DFT results

[HSE06] cubic BP, hydrogen substituting for phosphorus, defect charge +2, H relaxes away from the ideal site (remark: from a small supercell, whose images affect the defect strongly): on-site spring constant k_min of hydrogen in the most compliant direction = 2.3 eV/Å², intermediate principal on-site spring constant k_mid of hydrogen = 2.3 eV/Å², on-site force constant of H along the stiffest direction = 15.8 eV/Å²